r²SCAN on HSE06 geometries predicts that substitutional chromium on the hafnium site in HfZrO4 [Pc, #7] (polar orthorhombic phase, Hf and Zr in alternate (001) planes, charge 0, spin 1, about C1 symmetry, nucleus: Cr with 6 O at 1.79 to 2.15 Å, part of the defect and with the most spin) (remark: transition-metal guests' couplings missed their lab check; the orbital term is left out, and may be large; in a test radical the isotropic part was over 25% off the all-electron value) has a chromium-53 anisotropic hyperfine coupling T (A∥ = a_iso + 2T) of -10.7 MHz.